{"formula": "Na3Li3CoO4", "sg": "P63mc", "xc": "PBE+U", "E_form [eV/atom]": -1.61}
{"formula": "FePd", "sg": "P63/mmc", "xc": "GGA-PBEsol", "N(E) within ~0.2 eV of EF [states/eV per atom]": 0.844, "⟨vF⟩ [10⁵ m/s]": 3.507, "spin polarisation of the electronic states near the Fermi level [%]": -64.75, "maximum spin magnetic moment on a single atom [μ_B]": 2.893, "observed": "FePd (CuAuI type, P4/mmm): ordered moment = 2.85 μB (for Fe)"}
{"formula": "Nb2CGa MAX phase", "sg": "P63/mmc", "xc": "r²SCAN+SOC", "volume per atom [Å3/atom]": 14.4}
{"formula": "PdRu", "sg": "P4/mmm", "case": "on the lattice of NiRu", "xc": "GGA-PBEsol", "bulk modulus [GPa]": 553}
{"formula": "Sc2Ge2Se5", "case": "2D sheet", "xc": "HSE", "theoretical VBM–CBM gap [eV]": 1.20}
{"formula": "RbNbS3", "sg": "Amm2", "xc": "GGA-PBEsol", "crystal density [g/cm^3]": 3.872, "mean nearest-neighbour (NN) spacing [angstrom]": 2.501, "a-axis lattice constant [angstrom]": 4.686, "b [angstrom]": 6.956, "cell length c [angstrom]": 7.223, "average distance from the S site to its first coordination shell [angstrom]": 2.334}
{"formula": "YbPd2Pb2", "sg": "I4/mmm", "xc": "r²SCAN", "E_form [eV/atom]": -0.46}
{"formula": "In3PNSb", "sg": "Imm2", "xc": "PBE+D4", "theoretical VBM–CBM gap [eV]": 0.00}
{"formula": "In2Al2P3Sb", "sg": "Amm2", "case": "ordered, space group Ima2", "xc": "GGA-PBEsol", "hole conductivity effective mass (directional harmonic mean) [m0]": 0.182, "maximum zone-centre vibrational frequency of the computational cell [cm^-1]": 412.7, "relative energy vs. Cmm2 ordering [meV atom⁻¹]": 8.645}
{"formula": "ZrMoPt4Si6", "sg": "Pm", "case": "+0.75% strain applied along the [001] axis", "xc": "WC", "theoretical VBM–CBM gap [eV]": 0.00}
{"formula": "Lu2Pb2O7", "sg": "C2/m", "xc": "GGA-PBEsol", "remark": "doubtful", "hole conductivity effective mass (directional harmonic mean) [m0]": 3.414}
{"formula": "MgCdSnGeO6", "sg": "R3", "case": "+1% strain applied along the [1-100] axis", "xc": "RPBE", "electron effective mass m* [m0]": 0.24}
{"formula": "InGa3Se2S2", "sg": "P3m1", "case": "at 1.5 gigapascals", "xc": "GW (G0W0@PBE)", "theoretical VBM–CBM gap [eV]": 1.82}
{"formula": "PdTe2", "case": "2D sheet, in-plane εxx = εyy = -2%", "xc": "GGA-PBEsol", "wavenumber of the lowest-lying optical phonon at the Brillouin zone centre (negative if imaginary) [cm^-1]": 61.58}
{"formula": "Fe2PtNi", "sg": "Pmmm", "case": "biaxially strained by -1.6% in the (010) plane", "xc": "LDA", "net magnetic moment μ [μ_B/atom]": 1.52}
{"formula": "Li2OsFeN6", "sg": "R-3", "case": "at 4 GPa", "xc": "GGA-PBE", "net magnetic moment μ [μ_B/atom]": 0.00}